Crystal, Space group, Case, Method, Remark, Result
FeB(001) slab, "Pnma, No. 62", 7.9 Å thick, DFT (PBEsol), -, mean nearest-neighbour distance 1.904 Å; distance between the top and bottom atomic planes of the slab 6.922 Å; minimum interatomic distance 1.675 Å
Ba2SrPbO, "P4/mmm, No. 123", -, DFT (PBE), doubtful, mean nearest-neighbour distance 2.917 Å; lattice constant a 5.481 Å; mean separation ⟨d⟩ between barium and its 2 closest neighbors 2.740 Å
Nb2AsP, Imm2, "(010) surface, 6.9 Å film", DFT (PBE), -, mean nearest-neighbour distance 2.515 Å; distance between the top and bottom atomic planes of the slab 5.614 Å; minimum interatomic distance 2.470 Å
ordered Ta0.5Nb0.5As0.5P0.5(010) slab, "Imm2, No. 44", 6.8 Å thick, DFT (PBE), -, mean nearest-neighbour distance 2.522 Å; distance between the top and bottom atomic planes of the slab 5.643 Å; minimum interatomic distance 2.475 Å
PbSn4SeTe4(110) slab, "I4mm, No. 107", 12.8 Å thick, DFT (PBE), -, mean nearest-neighbour distance 2.967 Å; distance between the top and bottom atomic planes of the slab 9.936 Å; minimum interatomic distance 2.747 Å
MgPbO2, P4/nmm, "(100) surface, 8.0 Å film", DFT (PBE), -, mean nearest-neighbour distance 2.071 Å; distance between the top and bottom atomic planes of the slab 7.102 Å; minimum interatomic distance 1.866 Å
ordered In0.4Ga0.6P(11-20) slab, "R3m, No. 160", 4.0 Å thick, DFT (PBEsol), -, mean nearest-neighbour distance 2.347 Å; distance between the top and bottom atomic planes of the slab 2.754 Å; minimum interatomic distance 2.281 Å
MgGeN2(11-20) slab, "P3m1, No. 156", 8.0 Å thick, DFT (PBEsol), -, mean nearest-neighbour distance 1.856 Å; distance between the top and bottom atomic planes of the slab 6.889 Å; minimum interatomic distance 1.728 Å
ScVB2(010) slab, "P21/m, No. 11", 7.6 Å thick, DFT (PBEsol), -, mean nearest-neighbour distance 2.000 Å; distance between the top and bottom atomic planes of the slab 6.733 Å; minimum interatomic distance 1.689 Å
ordered Cd0.5Hg0.5S(11-20) slab, "P3m1, No. 156", 6.2 Å thick, DFT (PBEsol), -, mean nearest-neighbour distance 2.461 Å; distance between the top and bottom atomic planes of the slab 4.408 Å; minimum interatomic distance 2.418 Å
HgTe, F-43m, "(110) surface, 6.9 Å film", DFT (PBEsol), -, mean nearest-neighbour distance 2.774 Å; distance between the top and bottom atomic planes of the slab 4.980 Å; minimum interatomic distance 2.764 Å
ordered Sb2Se1.5Te1.5(010) slab, "C2/m, No. 12", 6.2 Å thick, DFT (PBE), -, mean nearest-neighbour distance 2.699 Å; distance between the top and bottom atomic planes of the slab 4.322 Å; minimum interatomic distance 2.475 Å
Cu3Sn(0001) slab, "P63/mmc, No. 194", 6.5 Å thick, DFT (PBE), -, mean nearest-neighbour distance 2.655 Å; distance between the top and bottom atomic planes of the slab 4.882 Å; minimum interatomic distance 2.607 Å
Ti2C(11-20) slab, "R-3m, No. 166", 4.6 Å thick, DFT (PBE), -, mean nearest-neighbour distance 2.039 Å; distance between the top and bottom atomic planes of the slab 3.016 Å; minimum interatomic distance 2.017 Å
chalcopyrite CuGaSe2, I-42d, "(110) surface, 7.8 Å film", DFT-LDA, -, mean nearest-neighbour distance 2.332 Å; distance between the top and bottom atomic planes of the slab 6.561 Å; minimum interatomic distance 2.281 Å
MnFe6, C2/m, "(001) surface, 14.4 Å film", DFT (PBEsol), doubtful, mean nearest-neighbour distance 2.365 Å; distance between the top and bottom atomic planes of the slab 13.16 Å; minimum interatomic distance 2.312 Å
TiNiCu, I4mm, "(110) surface, 6.6 Å film", DFT (PBE), -, mean nearest-neighbour distance 2.492 Å; distance between the top and bottom atomic planes of the slab 4.468 Å; minimum interatomic distance 2.408 Å
B4N3P, "R-3m, No. 166", "2D slab, 1-layer", r2SCAN+D3(BJ), -, mean nearest-neighbour distance 1.509 Å; vertical height h between the lowest and highest atoms 1.222 Å; lattice constant a 5.134 Å
AgCuNiSn(110) slab, "F-43m, No. 216", 6.5 Å thick, DFT (PBEsol), -, mean nearest-neighbour distance 2.608 Å; distance between the top and bottom atomic planes of the slab 4.673 Å; minimum interatomic distance 2.539 Å
TaCu(11-20) slab, "R-3m, No. 166", 9.8 Å thick, DFT (PBE), -, mean nearest-neighbour distance 2.641 Å; distance between the top and bottom atomic planes of the slab 8.097 Å; minimum interatomic distance 2.578 Å
Cd3SSe2(10-10) slab, "P-3m1, No. 164", 3.4 Å thick, DFT (PBEsol), -, mean nearest-neighbour distance 2.520 Å; distance between the top and bottom atomic planes of the slab 3.136 Å; minimum interatomic distance 2.460 Å
rock-salt TaC, Fm-3m, "(110) surface, 9.4 Å film", DFT (PBEsol), -, mean nearest-neighbour distance 2.159 Å; distance between the top and bottom atomic planes of the slab 7.887 Å; minimum interatomic distance 2.089 Å
thortveitite (Sc2Si2O7), -, "(110)-oriented surface, 15.1 Å thick", DFT-LDA, -, mean nearest-neighbour distance 1.702 Å; distance between the top and bottom atomic planes of the slab 14.22 Å; minimum interatomic distance 1.609 Å
ScAlN2, P4/mmm, "(110) surface, 10.7 Å film", DFT (PBEsol), -, mean nearest-neighbour distance 2.079 Å; distance between the top and bottom atomic planes of the slab 8.693 Å; minimum interatomic distance 1.977 Å
VCr2O6(001) slab, "P42/mnm, No. 136", 12.8 Å thick, DFT (PBEsol), -, mean nearest-neighbour distance 1.837 Å; distance between the top and bottom atomic planes of the slab 11.39 Å; minimum interatomic distance 1.780 Å
ordered Ge0.5Si0.5O2(010) slab, "Pc, No. 7", 10.2 Å thick, DFT (PBEsol), -, mean nearest-neighbour distance 1.650 Å; distance between the top and bottom atomic planes of the slab 6.900 Å; minimum interatomic distance 1.605 Å
TiCo2Hg, Fm-3m, "(110) surface, 4.3 Å film", DFT (PBE), -, mean nearest-neighbour distance 2.326 Å; distance between the top and bottom atomic planes of the slab 3.095 Å; minimum interatomic distance 2.209 Å
FeSb2, -, "(010) slab, thickness ≈ 13 Å, As substituted for the outermost Sb", DFT (PBE), -, mean nearest-neighbour distance 2.469 Å; vertical height h between the lowest and highest atoms 10.91 Å; first-neighbor distance from a substitutional site to the film's host atoms 2.307 Å
GaAlNAs(11-20) slab, "P3m1, No. 156", 9.0 Å thick, DFT (PBE), -, mean nearest-neighbour distance 2.028 Å; distance between the top and bottom atomic planes of the slab 8.413 Å; minimum interatomic distance 1.812 Å
BSb(110) slab, "F-43m, No. 216", 5.6 Å thick, DFT (PBE), -, mean nearest-neighbour distance 2.258 Å; distance between the top and bottom atomic planes of the slab 4.173 Å; minimum interatomic distance 2.241 Å
ordered Sn0.5Ge0.5O2(010) slab, "Cmmm, No. 65", 9.8 Å thick, DFT (PBEsol), -, mean nearest-neighbour distance 1.938 Å; distance between the top and bottom atomic planes of the slab 9.038 Å; minimum interatomic distance 1.859 Å
Sn3Ge2Pb(010) slab, "Imm2, No. 44", 6.7 Å thick, DFT (PBEsol), -, mean nearest-neighbour distance 2.746 Å; distance between the top and bottom atomic planes of the slab 5.302 Å; minimum interatomic distance 2.725 Å